First-principles data

* h-BN [P63/mmc], N on B's site, net spin 0 μB at charge 0 and 1 μB at charge -1: DFT-r2SCAN (remark: the same atoms are lower as another defect) configuration coordinate displacement ΔQ for the 0/-1 transition 3.33 amu^½ Å, maximum displacement of any atom between the q = 0 and q = -1 geometries 0.63 Å
* V_O with added N near the a-SiO₂/a-InGaZnO₄ interface (model 2), 1.3 Å into the amorphous InGaZnO4 from interface 2: DFT-r2SCAN (remark: one site in one model; shallow levels aren't counted; the defect moves or rebonds away from this site; includes a wider rearrangement of the stack; a more oxidized form may be more stable) equilibrium trap charge state with EF at Ev of a-InGaZnO₄ 5 e
* amorphous In-Ga-Zn-O (In:Ga:Zn = 4:1:1), 12 O atoms (those within 4 Å of the defect) at an O vacancy (charge 0; the missing O was bonded to 4 In; nearest metals In at 1.8 Å, In at 2.0 Å, In at 2.4 Å, In at 2.7 Å and In at 3.6 Å): DFT-r2SCAN (remark: not checked against measurements; a learned potential made the glass; it may ionize in a larger cell) average O 1s XPS binding-energy shift (initial-state approximation, referenced to the same atoms without the defect) 0.05 eV
* TaSi₂ (tantalum silicide) [P6₂22, #180], vacancy-mediated Cr diffusion, on Ta's site, paired with a vacancy of Ta: PBEsol on r2SCAN geometries (remark: the same calculation in r2SCAN missed its lab check; an upper bound; a lower path may be missing) activation energy of diffusion at a fixed vacancy concentration 5.74 eV